Calculated properties

With transition-state theory on r2SCAN+rVV10 (no better than guessing on published processes), we obtain for the initial uptake of (cyclopentadienyl)tris(dimethylamido)hafnium after the inhibitor butanal (100 Pa; a full layer wherever it stays) on clean Ru(0001) surface versus an a-SiO$_{2}$ surface with 4.1 OH groups per nm² (precursor partial pressure 10 Pa) (remark: this method missed its lab check on sticking probabilities; first steps on ideal surfaces, not a film's selectivity; one patch of a glass that a learned potential made; the slab has a lower form; this approach missed its lab check on selectivity; uptake on Ru(0001) may be too high) a log10 of the uptake rate on Ru(0001) over that on SiO2 (150 °C) of -14.3, a log10 of the uptake rate on Ru(0001) over that on SiO2 (250 °C) of -13.6 and a log10 of the uptake rate on Ru(0001) over that on SiO2 (350 °C) of -13.1.